Simulation summary

Crystal; Case; Functional; Remark; log10 of the site-normalized net reaction rate in s⁻¹ at 250 °C, with competing channels neglected; log10 of the site-normalized net reaction rate in s⁻¹ at 400 °C, with competing channels neglected; log10 of the site-normalized net reaction rate in s⁻¹ at 550 °C, with competing channels neglected
clean W(110) surface; "reaction MoCl5 → MoCl4* + Cl* at a full inhibitor layer of imidazole (bound by imidazole → C3H3N2* + ½ H2; 6.1 per nm²), 1.48 nm² supercell, gas pressure 10 Pa"; transition-state theory on optB88-vdW//r²SCAN+rVV10; "not checked against measurements; each molecule is taken to wait as the bound ion; other bonds change too; the adsorbed precursor is ionized, so this holds only at about one per cell; the inhibitors move aside, over an unknown barrier; the product can fall back, so it assumes a further step that takes 1 s; with estimated vibrations"; -10.9; -8.7; -7.2